Computed values

At the DFT (r2SCAN) level, Al9P (P4/m) shows a magnetic moment of 0.0 Bohr magnetons per atom.

According to DFT (r2SCAN), YHg2 (P6/mmm, hexagonal) has a magnetic moment of 0.1 Bohr magnetons per atom.

At the DFT (r2SCAN) level, HfZrTiMo3 (P-6m2) shows a magnetic moment of 0.0 Bohr magnetons per atom.

According to r2SCAN+rVV10, SrCaAg2Bi2 (P21/m, monoclinic) has a magnetic moment of 0.0 Bohr magnetons per atom.

At the r2SCAN+rVV10 level, TeO (P212121, orthorhombic) shows a magnetic moment of 0.0 Bohr magnetons per atom.

According to DFT (r2SCAN), ZrTa5C2 (P4/mmm, tetragonal) has a magnetic moment of 0.0 Bohr magnetons per atom.

At the DFT (r2SCAN) level, Pt4Si (P4/nmm, tetragonal) shows a magnetic moment of 0.0 Bohr magnetons per atom.

At the r2SCAN+rVV10 level, RhZrTe4 (P2/m, monoclinic) shows a magnetic moment of 0.0 Bohr magnetons per atom.

At the DFT (r2SCAN) level, MgSc2Se4 spinel shows a magnetic moment of 0.0 Bohr magnetons per atom.

According to r2SCAN+U+rVV10, Sr4Mn2NCl9 (P-421m, tetragonal) has a magnetic moment of 0.0 Bohr magnetons per atom.

According to DFT (r2SCAN), WCrTc2 (Fm-3m, cubic) has a magnetic moment of 0.0 Bohr magnetons per atom.

At the r2SCAN+rVV10 level, BiTe3 (R-3m, rhombohedral) shows a magnetic moment of 0.0 Bohr magnetons per atom.

According to DFT (r2SCAN), CsAg2F6 (P4/m, tetragonal) has a magnetic moment of 0.0 Bohr magnetons per atom.

According to r2SCAN0, LiAlCl4 (P21/c, monoclinic) has a magnetic moment of 0.0 Bohr magnetons per atom.

At the DFT (r2SCAN) level, Nb4Mn6ZnGa (P-3m1, trigonal) shows a magnetic moment of 0.0 Bohr magnetons per atom.

At the r2SCAN+rVV10 level, ScMg3TiSb4 (P3, trigonal) shows a magnetic moment of 0.0 Bohr magnetons per atom.

According to r2SCAN+rVV10, LaMg2MnP3 (P63/mmc, hexagonal) has a magnetic moment of 0.0 Bohr magnetons per atom.

At the DFT (r2SCAN) level, Y2CoTi2N5 (Cm, monoclinic) (remark: the magnetic order is undecided) shows a magnetic moment of 0.1 Bohr magnetons per atom.

At the r2SCAN+rVV10 level, AgZn3ScSe5 (C2221, orthorhombic) shows a magnetic moment of 0.0 Bohr magnetons per atom.

According to DFT (r2SCAN), ordered Sc0.5Ga0.5N (Pmc21, orthorhombic) has a magnetic moment of 0.0 Bohr magnetons per atom.

At the DFT (r2SCAN) level, BaFe2Al9 (P6/mmm, hexagonal) shows a magnetic moment of 0.0 Bohr magnetons per atom.

At the r2SCAN+rVV10 level, RhVS4 (P21/c, monoclinic) shows a magnetic moment of 0.3 Bohr magnetons per atom.

At the DFT (r2SCAN) level, Sr7Sc2Ti4V2Sb2O17 (I4/mmm, tetragonal) shows a magnetic moment of 0.0 Bohr magnetons per atom.

According to DFT (r2SCAN), ZrB2P2 (P-6m2, hexagonal) has a magnetic moment of 0.0 Bohr magnetons per atom.

At the DFT (r2SCAN) level, Ti4RuGe (P21/m, monoclinic) (remark: the magnetic order is undecided) shows a magnetic moment of 0.0 Bohr magnetons per atom.

According to r2SCAN+U, MnTiIrO6 (P21/c, monoclinic) (remark: the magnetic order is undecided) has a magnetic moment of 0.0 Bohr magnetons per atom.

At the r2SCAN+U level, CaNiMoO4(O2) (P212121) shows a magnetic moment of 0.0 Bohr magnetons per atom.

At the hybrid DFT (HSE06) level, Cs2Mn6GeS5 (Fmm2, orthorhombic) shows a magnetic moment of 0.0 Bohr magnetons per atom.

At the DFT (r2SCAN) level, CsSb2Cl7 (Pnma, orthorhombic) shows a magnetic moment of 0.0 Bohr magnetons per atom.

At the DFT (r2SCAN) level, CdCo3S4 (P-43m, cubic) shows a magnetic moment of 0.0 Bohr magnetons per atom.

According to r2SCAN+rVV10, KSbTeO6 (P312, trigonal) has a magnetic moment of 0.0 Bohr magnetons per atom.

According to DFT (r2SCAN), LaSc3Si3 (Cc, monoclinic) (remark: the magnetic order is undecided) has a magnetic moment of 0.1 Bohr magnetons per atom.